DFT-PBEsol predicts that monoclinic Ba2SnTe3 in C2/c (under 3 GPa pressure) has a hole mass (harmonic mean over directions) of 0.794 m_e.

rVV10 gives orthorhombic C13H6F3I2N in P212121 a hole mass (harmonic mean over directions) of 1.728 m_e.

GLLB-SC predicts that CdSc2O4 in Fd-3m (at 4 GPa) (remark: doubtful) has a hole mass (harmonic mean over directions) of 1.113 m_e.

DFT-r2SCAN predicts that trigonal Mg3Cd3SSe5 in P3m1 has a hole mass (harmonic mean over directions) of 0.454 m_e.

DFT-PBEsol predicts that monoclinic Cd2Nb2O7 in C2/m (remark: doubtful) has a hole mass (harmonic mean over directions) of 1.767 m_e.

PBEsol+D3 predicts that monoclinic Al2Te2S3 in C2/m (in the Ga2Te2S3 lattice) (remark: doubtful: it relaxed to a cell whose proportions differ from the given one's by over 8%) has a hole mass (harmonic mean over directions) of 0.238 m_e.

DFT-r2SCAN gives monoclinic BaC2 in C2/m (in the CaC2 lattice) a hole mass (harmonic mean over directions) of 1.184 m_e.

DFT-PBEsol predicts that NaCdAsO4 in I-4 (on the lattice of NaZnAsO4) has a hole mass (harmonic mean over directions) of 2.335 m_e, an elastic constant C11 of 58.84 GPa, an elastic constant C12 of 47.05 GPa, an elastic constant C13 of 36.60 GPa and an elastic constant C33 of 18.84 GPa.

AK13 gives rhombohedral CsCrTe2 in R3m (+1% biaxial strain parallel to (0001)) a hole mass (harmonic mean over directions) of 1.027 m_e, a largest spin moment on one atom of 3.523 μB, a magnetocrystalline anisotropy (positive for an easy axis) of -0.149 meV/atom, a magnetocrystalline anisotropy per volume (positive for an easy axis) of -0.759 MJ/m³ and an orbital moment of the most magnetic element of 0.020 μB.

GLLB-SC gives fcc Ar in Fm-3m (-0.8% biaxial strain in the (111) plane) (remark: doubtful) a hole mass (harmonic mean over directions) of 4.122 m_e.

rev-vdW-DF2 predicts that monoclinic C10F8 in P21/c (under uniaxial strain of +0.8% in the [010] direction) has a hole mass (harmonic mean over directions) of 7.079 m_e.

DFT-PBEsol gives MgCdHgS3 in C222 a hole mass (harmonic mean over directions) of 0.363 m_e and an energy relative to the Imm2 order of 0.704 meV/atom.

DFT-HSE06 gives rhombohedral SrMgSn2O6 in R3 (in the MgCdSn2O6 lattice) (remark: doubtful) a hole mass (harmonic mean over directions) of 2.816 m_e.

DFT-r2SCAN gives monoclinic BaKBiTe3 in P21/m (in the BaAgBiTe3 lattice) a hole mass (harmonic mean over directions) of 0.180 m_e.

vdW-DF-C09 gives trigonal Mg2In2S3Te2 in P-3m1 a hole mass (harmonic mean over directions) of 0.261 m_e.

DFT-PBEsol gives orthorhombic Mg2Zn3O5 in Imm2 (under biaxial strain of -4.5% in the (001) plane, other dimensions fixed) (remark: doubtful) a hole mass (harmonic mean over directions) of 0.838 m_e.

DFT-r2SCAN predicts that triclinic C24H56BiI9N4 in P-1 (under uniaxial strain of +3% in the [010] direction) (remark: doubtful: the cell isn't fully relaxed) has a hole mass (harmonic mean over directions) of 2.750 m_e, an energy relative to the unstrained cell of 0.272 meV/atom and a uniaxial stress, positive in tension of 0.208 GPa.

DFT (LDA) predicts that monoclinic C31H19N3 in Cc (under 4.5 GPa pressure) has a hole mass (harmonic mean over directions) of 2.317 m_e.

DFT-r2SCAN predicts that Cd2Mn2SeTe3 in P3m1 has a hole mass (harmonic mean over directions) of 0.289 m_e and a largest spin moment on one atom of 4.483 μB.

optB88-vdW predicts that orthorhombic GeBrF3 in Cmc21 (under 3 GPa pressure) (remark: doubtful) has a hole mass (harmonic mean over directions) of 2.114 m_e.

Experiment gives unstrained SiC (6H, P63mc) a hole mass of 1 m_e. TM predicts that 6H-SiC (applied [11-20]–[1-100] shear of +1.8%) has a hole mass (harmonic mean over directions) of 0.705 m_e, an energy relative to the unstrained cell of 1.980 meV/atom and a shear stress of 3.440 GPa.

DFT (LDA) gives CsRbReO4 in I-4 (remark: doubtful: the gap is so narrow that the bands may be inverted) a hole mass (harmonic mean over directions) of 6.329 m_e.

MS-B86bl predicts that tetragonal Cd2GeSiN4 in I-42m (+1.5% biaxial strain parallel to (001)) has a hole mass (harmonic mean over directions) of 1.533 m_e.

DFT-PBEsol predicts that cubic NaPbTiBiO6 in F-43m (remark: doubtful) has a hole mass (harmonic mean over directions) of 1.612 m_e.